Computed values

With r2SCAN meta-GGA, we obtain for the vacancy–aluminum complex (VGa–AlGa) in ZnGaInO4 (P2/m, #10) (cation-ordered structure, total magnetic moment 1 μB for q = 0 and 0 μB for q = -1) (remark: the spin is unsure; one charge is never the lowest (negative U)) a generalized coordinate change ΔQ, charge states 0/-1 of 4.78 amu^½ Å and a peak atomic displacement for the 0/-1 charge-state pair of 0.40 Å.
Calculations on the reaction Ir(C2H4)2(Cp)* → Ir(cyclo[CCHCHCHCH])(C2H4)2* + H* on Ir(211) precovered with 1.6 (Cp) per nm² (surface cell area 1.82 nm²) with harmonic transition-state theory on rev-vdW-DF2 (remark: this method missed its lab check on clean surfaces' barriers; may be too fast, as any rise to the separated fragments isn't counted) yield a decadic logarithm of the reactive sticking coefficient at 300 °C in the absence of blocking by the layer of 0.0.
Calculations on one S atom captured by the N monovacancy in WN (Pm-3m, #221) (S coordination: 4 W + 8 N) with r2SCAN meta-GGA yield a Bader charge on S of -1.07 e and a S Bader volume of 15.7 Å³.
Calculations on a single interstitial Ag atom in a-Ga2O3 (charge state +2, EF at midgap, averaged over the lowest-energy site of each cell) with r²SCAN+rVV10 on r²SCAN geometries (remark: not checked against measurements; a learned potential made the glass) yield an E_sol vs. bulk Ag of 0.75 eV and a solution energy relative to an isolated Ag atom of -2.42 eV.
Calculations on an O atom (of a hydroxyl; neighbours Ga at 2.08 Å (which has 5 O), In at 2.23 Å (6 O), In at 2.33 Å (5 O); H at 0.973 Å; 0.97 Å from the defect) at interstitial H (charge +1; as a hydroxyl; nearest metals Ga at 2.5 Å, In at 2.7 Å, Ga at 2.8 Å, Zn at 2.8 Å and In at 2.9 Å) in amorphous indium gallium zinc oxide with an atomic ratio of In:Ga:Zn = 2:2:1 with r²SCAN with a full core hole (remark: such values missed their lab check; a learned potential made the glass) yield a shift in the O K-edge absorption threshold with respect to the same atom without the defect of 1.80 eV and a shift of the intensity-weighted mean energy of the O K-edge absorption vs. the same atom with the defect absent of 0.78 eV.
Calculations on cadmium substituting for arsenic (CdAs) in As2Se3 (C2/m, #12) (Wyckoff position 4i, 6-fold coordinated by Se, average bond length 2.68 Å) with r²SCAN+rVV10 yield a d_min(Cd–Se), q = -1 of 2.72 Å and a Cd displacement from the ideal lattice site, charge state -1 of 0.09 Å.
With HSE06 hybrid DFT, we obtain for an O vacancy near the interface of ZrO2/SiO2 on the (001) surface of Si (1.7 Å on the a-SiO2 side of interface 3, the second one between SiO2 and ZrO2, site bonded to 2 Si atoms) (remark: one site in one model; includes a wider rearrangement of the stack; not converged with the cell's size; this method missed its lab check) an effective correlation energy U_eff at charge state +1 of -2.09 eV.
Calculations on an ordered alloy formed by replacing 1 out of every 16 Ru atoms with Sb in Ru (P63/mmc, #194) (P-6m2 Ru15Sb simulation cell, zero net charge) with r2SCAN meta-GGA (remark: good to about 1 Å³) yield a volume change per Sb atom relative to the pure host of 6.1 Å³.
With optB88-vdW//rev-vdW-DF2, we obtain for HCN(ads) → CH(ads) + N(ads) on Ti5Si3(0001) with mixed Si/Ti termination (remark: the same calculation in rev-vdW-DF2 missed its lab check; the program warned about an electronic state) an activation energy from the adsorbed reactant of 1.51 eV and a transition-state level on the energy profile, with the gas-phase reactant as zero of -2.55 eV.
Calculations on an O atom (bonded to 2 Ga and 1 Zn; 3.29 Å from the defect) at an O vacancy with one H 2.4 Å away (charge -1; as H on metal; the missing O was bonded to 2 Ga and 1 Zn; the metals nearest to the vacant site are Ga at 1.5 Å, Zn at 1.7 Å, Ga at 2.1 Å, Ga at 2.6 Å and Ga at 2.9 Å) in amorphous Ga-Zn oxide (Ga:Zn = 5:1) with r2SCAN meta-GGA (remark: not checked against measurements; a learned potential made the glass; metals trap two of the electrons; without the cell's charged background, about 0.2 eV higher per unit of positive charge; with the core hole its sign may differ) yield an initial-state O 1s binding energy relative to the average for oxygen in the defect-free film of -0.18 eV and an O 1s binding energy shift in the initial-state approximation, relative to the same atom without the defect of -0.02 eV.
Calculations on an O vacancy with added H near the Si4O5N2/Si(001) interface (z = 1.5 Å into amorphous Si4O5N2, with z = 0 at interface 1) with r2SCAN meta-GGA (remark: one site in one model; one charge is only metastable; the passivant doesn't stay bonded at the defect; its rebonding leaves an atom further out short of a bond; the same calculation in HSE06 missed its lab check) yield an energy of the +1/0 charge transition level above the valence-band maximum of silicon of 0.98 eV and an energy of the 0/-1 charge transition level above the valence-band maximum of silicon of -0.06 eV.
With rev-vdW-DF2, we obtain for HI* → H* + I* on (CH3)3CN-precovered Mo(110) (2.9 (CH3)3CN/nm²) (surface cell area 1.75 nm²) (remark: this method missed its lab check on clean surfaces' barriers; any barrier to entering the layer is left out; the saddle is mainly another motion than the bond's breaking) a transition-state level on the energy profile, with the gas-phase reactant as zero of -0.55 eV.